Computed values

W substituting for Sr in Sr2SnO4 in Cmce (1 in 8) was studied in GGA-PBEsol, where its average distance from the dopant site to its 8 nearest neighbors equals 2.571 Å and its change in average atomic volume equals 6.216 %.
Within r2SCAN meta-GGA, the Cu_Ca defect (site 2 of 2) in two-layer pseudowollastonite (calcium metasilicate) (on 1 of 6 sublattice sites) (remark: doubtful: the result may have an error that comes from the set-up or the analysis) is found to have an average distance from the dopant site to its 8 nearest neighbors of 2.546 Å.